Calculated properties

TiN(111), with a full layer of NH in the places of the next N, C atom (in C6H18HfN3; bonded to 3 H and N; one of 6 alike) of the adsorbed product of the step N-H* + Hf(NMe2)4 → N-Hf(NMe2)3* + HNMe2, coverage 1.08 per nm² by r2SCAN ΔSCF on r2SCAN+rVV10 geometries (remark: its lab check passed, but had no case like this; an idealized termination; the product may have lower forms; the hole is probably overscreened in this small cell) => C 1s binding energy (referenced to the Fermi level, calibrated to one measured line) 285.87 eV
the aqueous half-reaction [Fe(OH)2(H2O)4]⁺ + H⁺ + e⁻ ⇌ [Fe(OH)(H2O)5]⁺ by ωB97M-V/C-PCM//B3LYP-D4 with no outer waters (remark: the same calculation in ωB97M-V/SMD missed its lab check) => standard-state reduction potential referenced to SHE 1.10 V
ZB GaN containing 33.3% scandium (cation basis), fully relaxed, single Ga32Sc16N48 SQS by DFT-LDA (remark: not checked against measurements) => energy relative to the wurtzite phase 33.5 meV per formula unit
bare Ir(100) following hydrogen adsorption, 3.4 × 10¹⁴ cm⁻² H added, periodic surface cell, 1.18 nm² in area by r2SCAN+rVV10 => initial-state mean Bader charge of the surface iridium atoms that go on to bond 2 added H -0.06 e, post-modification mean Bader charge of surface Ir bound to 2 added H 0.08 e, mean Ir–Ir back-bond length before modification, for back bonds that stay intact, surface Ir bonded to 2 of the added H 2.673 Å, mean bond distance from surface Ir carrying 2 added H to its back-bonded Ir neighbours, intact bonds, after modification 2.696 Å
monoclinic HfO2 [P21/c], P on O's site, threefold O site, charge +5, P relaxed off the site, like an interstitial beside a vacancy, no free-carrier scattering, 1e20 defects/cm³ by PBEsol (partly with r2SCAN force constants) + T-matrix and Boltzmann transport (remark: the same calculation in r2SCAN missed its lab check on dopants that give free carriers; the defect's scattering is probably a little low; the host's anharmonic force constants fit less well than usual) => defect contribution to the mean phonon scattering rate at 1.5 THz 19 ns⁻¹, defect contribution to the mean phonon scattering rate at 2 THz 67 ns⁻¹, defect contribution to the mean phonon scattering rate at 3 THz 140 ns⁻¹, defect contribution to the mean phonon scattering rate at 4 THz 150 ns⁻¹, defect contribution to the mean phonon scattering rate at 6 THz 190 ns⁻¹, defect contribution to the mean phonon scattering rate at 8 THz 200 ns⁻¹
beta-trisilicon tetranitride, pair made of a C dopant on a Si site and a Mg dopant on a Si site (CSi–MgSi), charge 0, C1 symmetry, local vibrational mode: the 3rd highest of 4 found about its light atoms, mostly of atoms other than the defect's C, in a phonon gap by DFT (r2SCAN) (remark: further local modes may be missing) => fraction of the mode's kinetic energy on a nearby N atom (larger contribution of 2 such atoms) 0.21, fraction of the mode's kinetic energy on one N atom 1.32 Å from the defect C atom 0.15, normalised kinetic energy distribution (KED) weight of the N atom contributing less to the mode out of 2 nearby 0.12, fraction of the mode's kinetic energy on one N atom 1.40 Å from the defect C atom 0.11, fractional contribution of the defect's carbon atom to the kinetic energy of the mode 0.09, kinetic energy fraction of the mode localized on a Si atom near the defect 0.05
GeO2 in non-crystalline form, reaction Ge-O + H2O → Ge-OH + H-O of one molecule with one Ge-O bond, one representative site, d(Ge–O) = 1.76 Å, ∠Ge–O–Ge = 126°, attacked Ge bound to 4 O, leaving O to 2 Ge by rev-vdW-DF2 on r2SCAN+rVV10 geometries (remark: barely checked against measurements; a learned potential made the glass; other bonds change too; probably about 0.2 eV too low, to judge by coupled cluster on molecules; the highest of 2 saddles; includes the molecule's move from another atom, where it may react more easily) => reaction barrier measured from the molecule's most stable state beside the bond 1.44 eV
SiH2OC(CH3)(CHC(CH3)(O)) adsorbed at the PtSi(011) facet terminated by silicon atoms (cell edges ordered b < a < c) by r2SCAN+rVV10//rev-vdW-DF2 (remark: the same calculation in rev-vdW-DF2 missed its lab check; some starts fell apart, so it may be short-lived) => formation energy w.r.t. CH4(g) + H2O(g) + SiH4(g) + H2(g) 2.66 eV
orthorhombic PdTl2Se2 [Pbam], r2SCAN cell and atomic positions, with b > a > c by DFT (r2SCAN) (remark: without dispersion, so weakly bound layers or chains may lie too far apart; its Fermi surface is small, so slight doping could change this greatly; it has a gap, or nearly one, in some functional, so may be no metal) => ballistic-limit conductance per cross-sectional area, current crossing the (111) plane 0.00994 ×10¹⁵ S/m²
gaseous SiH2(CH2)(CH3) by ωB97X-D3(BJ) => electric dipole moment 0.81 D
isolated neutral Ag–Ba diatomic system, energetically lowest electronic state obtained by scalar-relativistic r2SCAN => E_HOMO at R = 2.4 Å -2.86 eV, E_HOMO at R = 2.6 Å -2.92 eV
1,3-CHD* → cyclo[CH2CHCHCHCHCH]* + H* on the Ru(10-15) surface, chd: 1,3-cyclohexadiene by harmonic transition-state theory on RPBE//rev-vdW-DF2 => log10(k_1/s⁻¹), forward step, T = 200 °C 10.1, log10(k_1/s⁻¹), forward step, T = 300 °C 10.6, log10(k_1/s⁻¹), forward step, T = 400 °C 10.9, log₁₀(k_−1/s⁻¹), reverse step, per site with θ = 1 for each reacting adsorbate, T = 300 °C 6.7, common logarithm of the reaction probability per molecule striking the surface from the gas at 300 °C 0.0